Compound	Space group	Method	Volume [Å³/atom]
InPuCl5	C2/c	r2SCAN+rVV10	29.5